Simulation summary

r2SCAN+rVV10 run on wurtzite Al0.67Sc0.33N(0001) capacitor with short-circuited Pt(111) electrodes, 8 cation planes thick, ordered alloy with zigzag chains of the rarer cation, fcc Pt strained to fit the film, abrupt single-domain model, with Ta in place of the metal of the electrode's first plane at its top interface, polarized away from the top interface (remark: not checked against measurements; an electrode reconstructed) finished: shift of the top interface's electron barrier from the unmodified interface's = -1.07 eV
LDA on r2SCAN+rVV10 geometries run on (001)-oriented polar orthorhombic Hf0.5Zr0.5O2 (space group Pca2_1) between short-circuited titanium-terminated TiN(111) electrodes, 8 cation planes thick, ordered alloy, rock-salt TiN strained to fit the film, abrupt single-domain model, polarization counted from cubic fluorite, with Al in place of the metal of the electrode's first plane at its top interface, polarized toward the top interface (remark: not checked against measurements; electrons in the film probably pin an interface's barrier; the film became distorted at an interface; the reference film became distorted at an interface) finished: shift of the top interface's electron barrier from the unmodified interface's = -0.07 eV
TASK on r2SCAN+rVV10 geometries run on short-circuited Ru(0001)/Pca2_1-Hf0.5Zr0.5O2(111)/Ru(0001) heterostructure, 6 cation planes thick, ordered alloy, hcp Ru strained to fit the film, abrupt single-domain model, polarization counted from cubic fluorite, with Mo in place of the metal of the electrode's first plane at its top interface, polarized away from the top interface (remark: not checked against measurements) finished: shift of the top interface's electron barrier from the unmodified interface's = -0.74 eV